Crystal	System	Functional	E$_B$ of occupied level 7 (numbered from the HOMO, degenerate levels grouped) [eV]
gaseous PCl3	name: phosphorus trichloride	G0W0@ωB97X-D3(BJ)//ωB97X-D3(BJ)	19.7